DFT results

With r2SCAN, we obtain for MgHg₃S₂Te₂ (Pm) a shortest distance from Mg to its first shell of neighbours of 2.428 Å and a longest distance from Mg to its first shell of neighbours of 2.428 Å.
With MACE-MPA-0 (machine-learned potential), we obtain for Y₃SbTe₂ (Immm) a bulk modulus of 57 GPa.
With Stillinger-Weber (force field), we obtain for Cd₂ZnSeTeS (Cc) a bulk modulus of 58 GPa.
With LDA, we obtain for Na₂SrMgBi₂ intermetallic (P4̄m2) a volume of 32.5 Å³ per atom.
Calculations on ScIrCoGa intermetallic (F4̄3m) with PBEsol yield an elastic constant C44 of 100.5 GPa, a Poisson's ratio (Hill average) of 0.301, a longitudinal speed of sound in a polycrystal of 5.269 km/s, a transverse speed of sound in a polycrystal of 2.812 km/s and an elastic Debye temperature of 389.0 K.
Calculations on CsRbCa2As2 (P4mm) with PET-MAD-S 1.6 (machine-learned potential) yield a bulk modulus of 22 GPa.
Calculations on RhAg₄ intermetallic (I4/m) (under uniaxial strain of -2.4% in the [001] direction) with BLYP yield a computed band gap of 0.00 eV.
Calculations on chalcopyrite-type zinc tin antimonide with vdW-DF-C09 yield a lowest optical phonon at the zone centre (negative if imaginary) of 46.67 cm⁻¹.